First-principles data

Formula & Symmetry & Case & Theory & Remark & Result \\
\hline
MeSH adsorbed on bare RuO2(110) & - & coverage 0.85 per nm², intact & r²SCAN+rVV10 & the slab's magnetism is unchecked; the slab's magnetism is probably much exaggerated; at best metastable, as a reacted form is lower in r2SCAN+rVV10 & deformation energy of the substrate 0.12 eV; distortion energy of the adsorbate, E_dist,ads 0.03 eV; interaction energy of adsorbate and substrate frozen in their adsorbed geometries -1.95 eV; change in nonlocal dispersion energy on adsorption -0.33 eV; ΔZPVE upon adsorption 0.06 eV; largest harmonic wavenumber of the adsorbed species 3142 1/cm \\
the gas-phase reaction GeMe3(Me-amd) → GeMe2(Me-amd) + Me & - & Me-amd: N,N'-dimethylacetamidinato & a collision-limit estimate on CCSD(T)//PBE0-D3(BJ) & not checked against measurements & upper bound on log10(k∞/s⁻¹) at 200 °C -18.2; upper bound on log10(k∞/s⁻¹) at 300 °C -11.7; upper bound on log10(k∞/s⁻¹) at 400 °C -7.2 \\
O2 adsorbed on β-Si3N4(0001) with 6.0 F and 6.0 NH per nm² & - & coverage 0.67 per nm², intact & rev-vdW-DF2//r²SCAN+rVV10 & not checked against measurements & E_ads (negative for stable adsorption) -0.12 eV \\
silicon & #227 & lattice Si atom given an initial recoil energy, primary knock-on atom with 4 bonds to Si, directed along [1 0.31 -0.38], 56° from head-on with a bonded neighbor, aimed 0.2 Å wide of the Si atom 4.5 Å ahead, 144-atom system at 0 K & r²SCAN molecular dynamics & not checked against measurements; may be too low, as the damage wasn't relaxed; from the kinematics of one head-on collision with a free atom & threshold Xe ion energy for any lasting displacement damage 28.2 eV; E_min of electrons to transfer Ed (any surviving defect) 179 keV \\